V3B4 (Immm, orthorhombic) | RPBE + Boltzmann transport (remark: the same calculation in r2SCAN missed its lab check) | phonon-limited resistivity at 295 K (along a) 9.01 μΩ cm | phonon-limited resistivity at 295 K (along b) 11.8 μΩ cm | phonon-limited resistivity at 295 K (along c) 11.3 μΩ cm | phonon-limited resistivity at 295 K (averaged over directions) 10.5 μΩ cm